First-principles data

Formula	Symmetry	Theory	Result
tetragonal lanthanum nickel palladium antimonide (La2NiPd3Sb4)	#115	DFT (r2SCAN)	Pd–Sb nearest-neighbor distance 2.61 angstrom; Ni–Sb nearest-neighbor distance 2.64 angstrom; La–Ni nearest-neighbor distance 3.39 angstrom
hexagonal intermetallic Sc3NiIn5	#189	DFT (r2SCAN)	formation energy per atom -0.5 eV per atom
hexagonal Hf4AuPN2	#187	DFT (r2SCAN)	volume-specific absorption cross-section σ_abs/V of a small sphere in H₂O (400–700 nm) 19 μm²/μm³; volume-specific absorption cross-section σ_abs/V of a small sphere in H₂O (700–1350 nm) 4.3 μm²/μm³
Tutton's salt Rb2Fe(SO4)2·6H2O	-	r2SCAN+U	linear pressure coefficient of E_g -5.7 meV/GPa; calculated bandgap volume deformation potential α_V 0.15 eV; calculated dE_g^dir/d ln V 0.15 eV; normalized volume derivative of the magnetic moment, (V/M)(dM/dV) 0.00; bulk modulus 25.9 GPa
monoclinic hafnium iron germanide (Hf2FeGe)	#11	DFT (r2SCAN)	shear modulus μ 63.0 GPa; Young's modulus 164 GPa; Poisson ratio (ν) 0.30; mass density 11.5 g/cm3; bulk modulus 137 GPa; universal anisotropy index A^U 2.6
monoclinic NiFeSi2O6	#15	r2SCAN+U	formation energy per atom -2.4 eV per atom
tetragonal intermetallic Pt4Cu3Ga	#139	DFT (r2SCAN)	Pt 5d electron count per atom (filled states) 9.1; Pt 5d-band center vs. E_F (occupied states) -3.23 eV; Cu 3d electron count per atom (filled states) 9.7; Cu 3d-band center vs. E_F (occupied states) -2.41 eV; Ga 4s electron count per atom (filled states) 1.2; Ga 4s-band center vs. E_F (occupied states) -7.50 eV
monoclinic barium platinum indium silicide (Ba2Pt6InSi)	#12	DFT (r2SCAN)	V_zz(Ba) 3.43 ×10²¹ V/m²; quadrupole asymmetry parameter for barium 0.38; absolute value of eQV_zz/h at the barium nucleus 19.6 MHz; maximum barium nuclear quadrupole resonance (NQR) frequency 10.0 MHz; V_zz(In) -22.4 ×10²¹ V/m²; quadrupole asymmetry parameter for indium 0.30
Co2IrPt	R-3m	DFT (r2SCAN)	real part of the dielectric constant at a wavelength of 633 nm -12; dielectric loss factor ε″ at 633 nm wavelength 27
monoclinic rhodium iridium germanide (RhIr3Ge4)	#6	DFT (r2SCAN)	mean atomic volume 16 Å3/atom
hexagonal intermetallic LaNiZn4	#187	DFT (r2SCAN)	volume-specific absorption cross-section σ_abs/V of a small sphere in H₂O (400–700 nm) 17 μm²/μm³; volume-specific absorption cross-section σ_abs/V of a small sphere in H₂O (700–1350 nm) 6.1 μm²/μm³
monoclinic strontium calcium phosphide (SrCa4P8)	#12	DFT (r2SCAN)	linear pressure coefficient of E_g -28.8 meV/GPa; calculated bandgap volume deformation potential α_V 1.57 eV; calculated dE_g^dir/d ln V 1.64 eV; bulk modulus 54.4 GPa
cubic cobalt gold sulfide (Co2AuS4)	#227	DFT (r2SCAN)	reflectivity (450 nm) 42 %; reflectivity (550 nm) 47 %; reflectivity (633 nm) 47 %; reflectivity (650 nm) 46 %
TbPdSb2	P4/nmm	DFT (r2SCAN)	Pd–Sb nearest-neighbor distance 2.69 angstrom; NN Sb–Sb separation 3.13 angstrom; Tb–Sb nearest-neighbor distance 3.24 angstrom
tetragonal intermetallic ScTiZn2	#123	DFT (r2SCAN)	absolute value of eQV_zz/h at the titanium nucleus 5.01 MHz; maximum titanium nuclear quadrupole resonance (NQR) frequency 1.07 MHz; V_zz(Zn) -0.43 ×10²¹ V/m²; quadrupole asymmetry parameter for zinc 0.19; absolute value of eQV_zz/h at the zinc nucleus 1.27 MHz; maximum zinc nuclear quadrupole resonance (NQR) frequency 0.378 MHz
tetragonal intermetallic MgIr4ZnGa2	#123	DFT (r2SCAN)	mean atomic volume 14 Å3/atom